Calculated properties

RbP2N3F2 in Fdd2 (temperature: 300) was studied in Boltzmann equation in PET-MAD, on a structure that the potential relaxed and DFT didn't, where its off-diagonal share of the lattice thermal conductivity at 300 K in an MLIP-based BTE calculation equals 15 %, its four-phonon scattering fraction for heat-carrying phonons at 300 K (BTE, MLIP) equals 15 % and its MLIP-BTE mean free path Λ50 at 50% thermal conductivity accumulation at 300 K equals 4.5 nm. Within Boltzmann equation in PET-OMat, on a structure that the potential relaxed and DFT didn't, Sm2VPO8 in P2_1 (temperature: 300) is found to have an off-diagonal share of the lattice thermal conductivity at 300 K in an MLIP-based BTE calculation of 24 %, a four-phonon scattering fraction for heat-carrying phonons at 300 K (BTE, MLIP) of 7 %, a MLIP-BTE mean free path Λ50 at 50% thermal conductivity accumulation at 300 K of 9.7 nm, a phonon thermal conductivity along a at 300 K from the BTE with MLIP force constants of 1.44 W/m-K, a b-axis lattice thermal conductivity at 300 K (machine-learned interatomic potential, phonon BTE) of 1.87 W/m-K and a c-axis lattice thermal conductivity at 300 K from the Boltzmann transport equation with a machine-learned potential of 1.55 W/m-K. BaAg2P4 in Fddd (temperature: 300) was studied in Boltzmann equation in PET-MAD, on a structure that the potential relaxed and DFT didn't, where its off-diagonal share of the lattice thermal conductivity at 300 K in an MLIP-based BTE calculation equals 27 %, its four-phonon scattering fraction for heat-carrying phonons at 300 K (BTE, MLIP) equals 14 % and its MLIP-BTE mean free path Λ50 at 50% thermal conductivity accumulation at 300 K equals 3.4 nm. ZnBrCl in Pna2_1 (temperature: 300) was studied in Boltzmann equation in PET-MAD, on a structure that the potential relaxed and DFT didn't, where its off-diagonal share of the lattice thermal conductivity at 300 K in an MLIP-based BTE calculation equals 13 %, its four-phonon scattering fraction for heat-carrying phonons at 300 K (BTE, MLIP) equals 24 % and its MLIP-BTE mean free path Λ50 at 50% thermal conductivity accumulation at 300 K equals 11.7 nm. Within Boltzmann equation in PET-MAD, on a structure that the potential relaxed and DFT didn't, CsBaSb in P6_3/mmc (temperature: 300) is found to have an off-diagonal share of the lattice thermal conductivity at 300 K in an MLIP-based BTE calculation of 8 %, a four-phonon scattering fraction for heat-carrying phonons at 300 K (BTE, MLIP) of 12 % and a MLIP-BTE mean free path Λ50 at 50% thermal conductivity accumulation at 300 K of 11.3 nm. Within Boltzmann equation in PET-MAD, on a structure that the potential relaxed and DFT didn't, LiIrS2 in P-3m1 (temperature: 300) is found to have an off-diagonal share of the lattice thermal conductivity at 300 K in an MLIP-based BTE calculation of 1 %, a four-phonon scattering fraction for heat-carrying phonons at 300 K (BTE, MLIP) of 5 % and a MLIP-BTE mean free path Λ50 at 50% thermal conductivity accumulation at 300 K of 37.2 nm. LiCu2VS4 in P-42m (temperature: 300) was studied in Boltzmann equation in PET-MAD, on a structure that the potential relaxed and DFT didn't, where its off-diagonal share of the lattice thermal conductivity at 300 K in an MLIP-based BTE calculation equals 1 %, its four-phonon scattering fraction for heat-carrying phonons at 300 K (BTE, MLIP) equals 14 % and its MLIP-BTE mean free path Λ50 at 50% thermal conductivity accumulation at 300 K equals 91.5 nm. Within Boltzmann equation in PET-MAD, on a structure that the potential relaxed and DFT didn't, CsYAs4O12 in P-31m (temperature: 300) is found to have an off-diagonal share of the lattice thermal conductivity at 300 K in an MLIP-based BTE calculation of 5 %, a four-phonon scattering fraction for heat-carrying phonons at 300 K (BTE, MLIP) of 2 % and a MLIP-BTE mean free path Λ50 at 50% thermal conductivity accumulation at 300 K of 18.8 nm. perovskite LaWN3 (temperature: 300, grain: 50) was studied in Boltzmann equation in PET-MAD, on a structure that the potential relaxed and DFT didn't, where its off-diagonal share of the lattice thermal conductivity at 300 K in an MLIP-based BTE calculation equals 5 %, its four-phonon scattering fraction for heat-carrying phonons at 300 K (BTE, MLIP) equals 5 %, its MLIP-BTE mean free path Λ50 at 50% thermal conductivity accumulation at 300 K equals 36.2 nm and its average lattice thermal conductivity at 300 K for a grain size of 50 nm (BTE, machine-learning potential) equals 5.39 W/m-K. ZnThN2 in R-3m (temperature: 300) was studied in Boltzmann equation in PET-MAD, on a structure that the potential relaxed and DFT didn't, where its off-diagonal share of the lattice thermal conductivity at 300 K in an MLIP-based BTE calculation equals 1 %, its four-phonon scattering fraction for heat-carrying phonons at 300 K (BTE, MLIP) equals 8 % and its MLIP-BTE mean free path Λ50 at 50% thermal conductivity accumulation at 300 K equals 80.3 nm. LaVO4 in P2_1/c (temperature: 300) was studied in Boltzmann equation in PET-MAD, on a structure that the potential relaxed and DFT didn't, where its off-diagonal share of the lattice thermal conductivity at 300 K in an MLIP-based BTE calculation equals 22 %, its four-phonon scattering fraction for heat-carrying phonons at 300 K (BTE, MLIP) equals 7 % and its MLIP-BTE mean free path Λ50 at 50% thermal conductivity accumulation at 300 K equals 7.1 nm. Cs2MoO2F4 in Cm (temperature: 300) was studied in Boltzmann equation in PET-MAD, on a structure that the potential relaxed and DFT didn't, where its off-diagonal share of the lattice thermal conductivity at 300 K in an MLIP-based BTE calculation equals 25 %, its four-phonon scattering fraction for heat-carrying phonons at 300 K (BTE, MLIP) equals 23 % and its MLIP-BTE mean free path Λ50 at 50% thermal conductivity accumulation at 300 K equals 5.3 nm.